Calculated properties

Task: estimate the DFT-r2SCAN result for AmGeO [R-3m].
Answer: hole effective mass in the ab plane 0.73 m_e and hole effective mass along c 9.2 m_e